Calculated properties

We ran DFT-r2SCAN on monoclinic RbAu(IO₃)₄ (C2) and found that its magnetic moment is 0.00 μB per atom.
When tetragonal RaSeS (P4/mmm) is calculated with DFT-HSE06, the calculated band gap is 2.01 eV.